Simulation summary

We ran PBE on In2AlP3 [P-3m1, trigonal] (ordered, space group P3m1, 17% unlike pairs) and found that its E_f is -0.08 eV atom⁻¹.
When Ir2Co5Ni [C2/m] (+1.6% uniaxial strain along [100]) is calculated with PBE, the net spin moment is 1.16 μ_B/atom.